Simulation summary

compound, system, functional, average total IAO charge on the outer-sphere water molecules [e]
aqueous [Co(OH)3(H2O)3], "octahedral, singlet", ωB97M-V/SMD//B3LYP-D4 with 12 explicit outer waters, -0.14